the Rh adatom on Al-terminated CsCl-type RhAl(210) (ideal cut, lowest-energy termination) was studied in RPBE + transition-state theory with r2SCAN vibrations (remark: the same calculation in r2SCAN missed its lab check on pure metals' adatoms; uses lower magnetic states in which it wasn't relaxed), where its log10 of the defect's own diffusion coefficient in cm²/s at 300 °C (along [001]) equals -14.5, its log10 of the surface mass-transport diffusivity δD in cm³/s at 100 °C (along [001], stoichiometric crystal) equals -34.1, its log10 of the surface mass-transport diffusivity δD in cm³/s at 300 °C (along [001], stoichiometric crystal) equals -25.4 and its log10 of the surface mass-transport diffusivity δD in cm³/s at 400 °C (along [001], stoichiometric crystal) equals -22.9.
Within LAK on r2SCAN geometries, an O atom (bonded to 3 In and 1 Zn; to 2 In, 1 Ga and 1 Zn without the defect; 2.34 Å from the defect) at an O vacancy (charge +2; the missing O was bonded to 2 In and 1 Zn; nearest metals In at 2.0 Å, In at 2.1 Å, Zn at 2.8 Å, Zn at 3.5 Å and Ga at 3.6 Å) in amorphous InGaZnO4 (remark: such values missed their lab check; a learned potential made the glass; includes a lasting rearrangement of the glass; the sign means little, as η is near 1) is found to have a quadrupole coupling C_Q of ¹⁷O of -5.20 MHz.
individual Cu atom on a free-standing 1H-WS2 monolayer in which O occupies one S site of the upper S plane (as adsorbed, incident from above, supercell with 81 atoms in the sheet) was studied in HSE06+rVV10 on r2SCAN+rVV10 geometries, where its highest filled level relative to the vacuum (on the atom's side) equals -4.26 eV and its lowest empty level relative to the vacuum (on the atom's side) equals -3.85 eV.
Within PBEsol on r2SCAN geometries, a C vacancy (2.0 Å into the electrode from the electrode's outer plane; nearest its centre are Ti at 1.9 Å, Ti at 1.9 Å and Ti at 2.0 Å) in a stack of m-HfO2(001) between two Ti3AlC(001) contacts (remark: atoms' shifts narrowly missed their lab check; one small model of the interface; the stack's own moments are left out) is found to have an initial-state Al 2p binding-energy shift caused by the defect (one atom 3.4 Å from the defect's centre, the higher in value of 2 sorts there) of 0.03 eV, an initial-state Al 2p binding-energy shift caused by the defect (one atom 3.5 Å from the defect's centre) of -0.06 eV, an initial-state Al 2p binding-energy shift caused by the defect (mean over 4 atoms 3.6 Å from the defect's centre) of -0.04 eV, an initial-state C 1s binding-energy shift caused by the defect (one atom 3.9 Å from the defect's centre) of 0.05 eV and an initial-state C 1s binding-energy shift caused by the defect (mean over 2 atoms 4.0 Å from the defect's centre) of 0.05 eV.
Within r2SCAN, an O atom (of a hydroxyl; neighbours In at 2.10 Å (which has 5 O), In at 2.24 Å (6 O); H at 0.982 Å; 0.98 Å from the defect) at interstitial H (charge -1; as a hydroxyl; nearest metals In at 2.5 Å, In at 2.5 Å, In at 2.8 Å, In at 3.0 Å and In at 3.1 Å) in amorphous In-Ga oxide (In:Ga = 3:1) (remark: such values missed their lab check; a learned potential made the glass; it may ionize in a larger cell; metals trap two of the electrons, and in HSE06 such forms are almost never as stable as charge +1; includes a lasting rearrangement of the glass; the sign means little, as η is near 1) is found to have a quadrupole coupling C_Q of ¹⁷O of -5.81 MHz and a field-gradient asymmetry η of 0.94.
Rh2Al5 in P6_3/mmc was studied in rev-vdW-DF2, where its harmonic enthalpy of formation at 298 K equals -0.728 eV/atom.
MeOH adsorbed on chlorinated rutile TiO2(110), with 2.6 terminal Cl and 2.6 bridging Cl per nm² (intact molecule, surface coverage 0.87 nm^-2) was studied in r2SCAN+rVV10 (remark: not checked against measurements; depends on the slab's thickness), where its adsorption energy (negative if bound) equals -1.51 eV.
Within r2SCAN+rVV10//rev-vdW-DF2, the reaction H2O* + O* → 2 OH* on N-terminated ε-TaN(10-11) (remark: not checked against measurements) is found to have a reaction energy (each species adsorbed separately) of -0.78 eV.
An O atom (bonded to 2 Ga and 2 Zn; to 1 Ga and 2 Zn without the defect; 3.84 Å from the defect) at interstitial H (charge +1; as a hydroxyl; nearest metals Zn at 2.3 Å, Zn at 2.4 Å, Ga at 2.5 Å, In at 2.9 Å and In at 2.9 Å) in amorphous indium gallium zinc oxide with an atomic ratio of In:Ga:Zn = 2:1:3 was studied in r2SCAN (remark: not checked against measurements; a learned potential made the glass; without the cell's charged background, about 0.2 eV higher per unit of positive charge; with the core hole its sign may differ), where its initial-state O 1s binding-energy shift (relative to its element's mean in the defect-free film) equals -0.24 eV and its initial-state O 1s binding-energy shift (relative to the same atom without the defect) equals 0.31 eV.
Within PBE0-D3(BJ) on r2SCAN+rVV10 geometries, the reaction Si-Si + NH3 → Si-NH2 + H-Si of one molecule with one Si-Si bond in hydrogenated amorphous silicon carbide (SiC:H) with 42% H (modelled as Si40C44H60) (at one 2.47 Å bond picked for a low transition state, with the attacked Si bonded to 3 C and 1 Si, and the leaving Si to 3 C and 1 Si at angles of 101°, 110° and 119° to the bond) (remark: barely checked against measurements; the glass is a bond-switching model; probably about 0.2 eV too low, to judge by coupled cluster on molecules) is found to have a transition-state energy (relative to the free gas and the empty glass) of 1.46 eV and an activation barrier (from the molecule's lowest state beside the bond) of 0.82 eV.
The reaction [C2H5O]* + RuCp2 → C5H5* + [C2H5O]Ru(C5H5) (RuCp2 = bis(cyclopentadienyl)ruthenium) at a full inhibitor layer of ethanol (bound by EtOH → C2H5O* + ½ H2; 6.7 per nm²), less one molecule per cell, on clean TiN (100) facet (simulation cell cross-section 1.78 nm²) was studied in r2SCAN+rVV10 (remark: not checked against measurements; a lower path may exist; from a constrained structure, not a true saddle), where its transition-state energy (relative to the separated reactants) equals 4.02 eV.
Within PBEsol, D022 VNi3 in I4/mmm is found to have a lattice constant a of 3.4799 Å and a lattice constant c of 7.1106 Å. Experiment gives it a = 3.55 Å (TiAl3 type (DO22)).
Within HSE06, a magnesium-for-gallium substitution in beta-gallium(III) oxide (energetically preferred configuration in each charge state) (remark: not checked against measurements) is found to have a change in formation energy at a hydrostatic volume change of -1.5% (charge -1, Fermi level at the valence band top) of 52 meV, a change in formation energy at a hydrostatic volume change of +1.5% (charge -1, Fermi level at the valence band top) of -55 meV, a change in formation energy at -2% biaxial strain in the (001) plane (charge -1, Fermi level at the valence band top) of 92 meV, a change in formation energy at +2% biaxial strain in the (001) plane (charge -1, Fermi level at the valence band top) of -219 meV, a change in formation energy at -1% strain under uniaxial stress along [100] (charge -1, Fermi level at the valence band top) of 14 meV and a change in formation energy at +1% strain under uniaxial stress along [100] (charge -1, Fermi level at the valence band top) of -17 meV.
Within r2SCAN+rVV10 + transition-state theory with a kT/h prefactor, a dangling bond of Si3≡Si• type near the Si(001)/Al2O3 interface (0.9 Å into the Si from interface 1, the upper (001) face of Si against Al2O3, total charge 0, reaction: Si• + HF → Si-F + H) (remark: one path at one site in one model; the released atom ends up bonded, not free; more than one step, with one saddle converged; not checked against measurements) is found to have a log10 of the zero-point-corrected reverse rate per second (at 125 °C) of 8.8 and a log10 of the zero-point-corrected reverse rate per second (at 400 °C) of 10.7.
Within RPBE//rev-vdW-DF2, the reaction CHCHCHCHCC* → CHCCHCHCC* + H* on Mo(110) is found to have an activation barrier from the adsorbed reactant of 0.28 eV.
Within HSE06, a lead-for-silicon substitution in GeSi3 in P-4m2 (ordered alloy, 2g site coordinated by 2 Si and 2 Ge (mean distance 2.38 Å), elemental reservoirs) (remark: not checked against measurements) is found to have a formation energy with Fermi level in mid gap of 1.22 eV, a most stable charge with Fermi level in mid gap of 0.00 e and a formation energy with Fermi level at valence band top (charge 0) of 1.22 eV.
the gas-phase reaction MgCp2(NHMe2) → MgCp2 + HNMe2 was studied in a collision-limit estimate on ωB97M-V//PBE0-D3(BJ) (remark: not checked against measurements), where its log10 of an upper bound on the high-pressure rate constant in s⁻¹ (200 °C) equals 12.3.
the gas-phase reaction MgBr → Mg + Br was studied in CCSD(T)//PBE0-D3(BJ) (remark: not checked against measurements), where its bond dissociation enthalpy at 298 K equals 249.6 kJ/mol.
Within transition-state theory on CCSD(T)//PBE0-D3(BJ) with Lindemann falloff, the gas-phase reaction CH2CHOH → C2H2 + H2O (remark: the same calculation in ωB97M-V missed its lab check on main-group rates) is found to have a log10 of the rate constant in s⁻¹ (300 °C, in 100 Pa of N2) of -16.5.
Within PBEsol + dilute-defect thermodynamics with r2SCAN vibrations, an aluminum vacancy in Os2Al3 in I4/mmm (2-fold Wyckoff position with site symmetry 4/mmm) (remark: the same calculation in r2SCAN missed its lab check on diffusion in compounds; uses lower magnetic states in which it wasn't relaxed) is found to have a log10 of the equilibrium concentration per lattice site at 400 °C (stoichiometric crystal) of -28.0, a log10 of the equilibrium concentration per lattice site at 400 °C (0.2 at.% excess Al) of -31.4 and a log10 of the equilibrium concentration per lattice site at 400 °C (0.2 at.% excess Os) of -24.7.
A Zn atom (with a share of the trapped electrons; neighbours O at 2.08, 2.10, 2.14 and 2.20 Å; nearest metal Zn at 2.52 Å; 4.44 Å from the defect) at interstitial H (charge -1; as a hydroxyl; nearest metals Ga at 2.4 Å, Zn at 2.5 Å, Zn at 2.5 Å, Zn at 2.6 Å and Zn at 3.0 Å) in a-Ga-Zn-O (cation ratio Ga:Zn = 1:2) was studied in HSE06 ΔSCF on r2SCAN geometries (remark: not checked against measurements; a learned potential made the glass; it may ionize in a larger cell; metals trap two of the electrons, and in HSE06 such forms are almost never as stable as charge +1; without the cell's charged background, about 0.2 eV higher per unit of positive charge), where its core-level Zn 2p binding-energy shift (relative to its element's mean in the defect-free film) equals -0.55 eV.
An inhibitor layer of pyrrole (bound by pyrrole + OH* → C4H4N* + H2O) on amorphous HfO2 with 6.7 OH/nm² (simulation cell cross-section 1.19 nm²) was studied in HSE06-D3(BJ)//r2SCAN+rVV10 (remark: r2SCAN+rVV10 missed its lab check on layers' densities and losses; one patch of a glass that a learned potential made), where its reaction energy per added molecule (from 0 to 0.8 per nm²) equals 0.02 eV, its reaction energy per added molecule (from 0.8 to 1.7 per nm²) equals 0.41 eV and its reaction energy per added molecule (from 1.7 to 2.5 per nm²) equals 0.53 eV.
an isolated Hf⁰–W⁰ atom pair (different orbitals for different spins, lowest state found) was studied in scalar-relativistic r2SCAN, where its net number of unpaired spins (1.6 Å apart) equals 2, its net number of unpaired spins (1.8 Å apart) equals 2 and its net number of unpaired spins (2.2 Å apart) equals 4.
the gas-phase ion-pair formation e⁻ + TiCp(NH2) → Ti(NH2)⁺ + Cp⁻ + e⁻ was studied in r2SCAN-D4//ωB97X-D3(BJ) (remark: not checked against measurements), where its thermochemical threshold energy at 0 K equals 8.95 eV.